DFT results

Experiment gives PdTe2 (P-3m1) a formation enthalpy of -75.75 kJ/mol, or -0.2617 eV/atom (298.15 K, solution calorimetry). r2SCAN+rVV10 predicts that 1T-PdTe<sub>2</sub> has a formation energy of -0.4 eV per atom.